First-principles data

compound & space group & system & method & remark & result & experimental value \\
\hline
monoclinic Zr₂NiP (zirconium nickel phosphide) & P2₁/m & (001) plane strained biaxially by +2.4%, remaining dimensions unchanged & PBE & - & density of states N(E) averaged over approximately EF ± 0.2 eV 0.802 states/eV per atom; strain energy Es 20.82 meV atom⁻¹; half-trace of the in-plane stress tensor (compression negative) 7.823 GPa & - \\
orthorhombic intermetallic CuInSn & Amm2 & - & PBE & - & density of states N(E) averaged over approximately EF ± 0.2 eV 0.338 states/eV per atom; mean Fermi velocity ⟨vF⟩ 11.06 10⁵ m/s & - \\
orthorhombic intermetallic Pd₂Ni₅ & Immm & using the Fe₂Ni₅ cell parameters & optB88-vdW & - & density of states N(E) averaged over approximately EF ± 0.2 eV 1.551 states/eV per atom; spin polarization ratio near the Fermi energy -73.51 %; largest local magnetic moment (spin contribution) 0.659 μ_B & - \\
TiVO4 & Cmmm & -1.6% biaxial strain in the (100) plane & PBE & - & density of states N(E) averaged over approximately EF ± 0.2 eV 0.433 states/eV per atom; spin polarization ratio near the Fermi energy 99.40 %; largest local magnetic moment (spin contribution) 1.070 μ_B & - \\
orthorhombic AsGaIn₂N₂ & Imm2 & - & PBE+D4 & - & density of states N(E) averaged over approximately EF ± 0.2 eV 0.163 states/eV per atom & - \\
Sc2RuAlO6 & P4/mmm & - & PBEsol & doubtful & density of states N(E) averaged over approximately EF ± 0.2 eV 0.527 states/eV per atom & - \\
tetragonal intermetallic MnFe₃ & P4/mmm & - & PBEsol & - & density of states N(E) averaged over approximately EF ± 0.2 eV 1.025 states/eV per atom; mean Fermi velocity ⟨vF⟩ 2.508 10⁵ m/s; spin polarization ratio near the Fermi energy 42.31 %; largest local magnetic moment (spin contribution) 2.294 μ_B & - \\
orthorhombic V₃B₄ (vanadium boride) & Immm & -1% (010) biaxial strain & PBEsol & - & density of states N(E) averaged over approximately EF ± 0.2 eV 0.402 states/eV per atom; strain energy Es 3.718 meV atom⁻¹; half-trace of the in-plane stress tensor (compression negative) -7.081 GPa & - \\
orthorhombic MoNbS₄ (molybdenum niobium sulfide) & Cmmm & - & PBEsol & - & density of states N(E) averaged over approximately EF ± 0.2 eV 0.639 states/eV per atom & - \\
cubic LaPd₃B (lanthanum palladium boride) & Pm-3m & P = 4 GPa & PBE & - & density of states N(E) averaged over approximately EF ± 0.2 eV 0.879 states/eV per atom & - \\
θ-dinickel silicide & - & P = 10 GPa & SCAN & doubtful: the average over energy may be far from the value at the Fermi level itself, and can even change the other way & density of states N(E) averaged over approximately EF ± 0.2 eV 0.532 states/eV per atom & - \\
trigonal MnVAs₂ (manganese vanadium arsenide) & P-3m1 & using the MnVSb₂ cell parameters & PBE & - & density of states N(E) averaged over approximately EF ± 0.2 eV 0.956 states/eV per atom; mean Fermi velocity ⟨vF⟩ 2.452 10⁵ m/s; spin polarization ratio near the Fermi energy 51.86 %; largest local magnetic moment (spin contribution) 3.561 μ_B & - \\
orthorhombic intermetallic AuCuSn₈ & C222 & uniaxial [010] strain of +1% & PBE & - & density of states N(E) averaged over approximately EF ± 0.2 eV 0.459 states/eV per atom & - \\
Nb3V2CN4 & Amm2 & +4.5% biaxial strain in the (010) plane, other dimensions held & PBE & - & density of states N(E) averaged over approximately EF ± 0.2 eV 0.449 states/eV per atom & - \\
hexagonal CN₂Nb₂V & P-6m2 & using the TaNb₂CN₂ cell parameters & SCAN & - & density of states N(E) averaged over approximately EF ± 0.2 eV 0.456 states/eV per atom & - \\
monoclinic Nb₄VN₅ (niobium vanadium nitride) & C2/m & - & r²SCAN & not the ground state & density of states N(E) averaged over approximately EF ± 0.2 eV 0.461 states/eV per atom; spin polarization ratio near the Fermi energy 20.74 %; largest local magnetic moment (spin contribution) 1.500 μ_B & - \\
cubic triniobium tin & Pm-3m & -1% (111) biaxial strain & PBE & - & density of states N(E) averaged over approximately EF ± 0.2 eV 1.017 states/eV per atom; strain energy Es 3.797 meV atom⁻¹; half-trace of the in-plane stress tensor (compression negative) -2.968 GPa & - \\
Si5C2Ge3 & I-4m2 & +3% biaxial strain in the (001) plane, other dimensions held & r²SCAN & - & density of states N(E) averaged over approximately EF ± 0.2 eV 0.068 states/eV per atom & - \\
CsCl-type BePd & - & - & r²SCAN & - & density of states N(E) averaged over approximately EF ± 0.2 eV 0.397 states/eV per atom; mean Fermi velocity ⟨vF⟩ 6.252 10⁵ m/s; melting temperature 1570 K & melting point = 1460 °C (thermal analysis) \\
orthorhombic SnVH₃ (tin vanadium hydride) & Cmcm & - & PBEsol & - & density of states N(E) averaged over approximately EF ± 0.2 eV 0.351 states/eV per atom; spin polarization ratio near the Fermi energy 39.96 %; largest local magnetic moment (spin contribution) 1.799 μ_B & - \\
trigonal Ag₂PbSnS₅ (silver lead tin sulfide) & P3m1 & - & vdW-DF-cx & - & density of states N(E) averaged over approximately EF ± 0.2 eV 0.581 states/eV per atom & - \\
cubic Ba₂LiOsO₆ (barium lithium osmium oxide) & Fm-3m & -0.75% (111) biaxial strain & PBE & - & density of states N(E) averaged over approximately EF ± 0.2 eV 0.481 states/eV per atom; spin polarization ratio near the Fermi energy 33.79 %; largest local magnetic moment (spin contribution) 0.324 μ_B; strain energy Es 1.087 meV atom⁻¹; half-trace of the in-plane stress tensor (compression negative) -1.421 GPa & - \\
cubic intermetallic CaTaFe₄ & F-43m & - & r²SCAN & - & density of states N(E) averaged over approximately EF ± 0.2 eV 0.354 states/eV per atom; spin polarization ratio near the Fermi energy -10.25 %; largest local magnetic moment (spin contribution) 2.337 μ_B & - \\
tetragonal Ca₂BiTaO₆ (calcium bismuth tantalum oxide) & P4/mmm & - & PBEsol & - & density of states N(E) averaged over approximately EF ± 0.2 eV 0.097 states/eV per atom & - \\